r2SCAN+U shifted to the HSE06 gap predicts that rhombohedral FeO8S2 (R3) has a long-wavelength refractive index of 2.70, a high-frequency dielectric constant of 7.29, a real refractive index (589 nm) of 1.56, an optical anisotropy Δn in the long-wavelength limit of 0.795, a birefringence Δn at 589 nm of 0.464 and an absorption threshold for vertical transitions at α = 1 μm⁻¹ of 0.78 eV.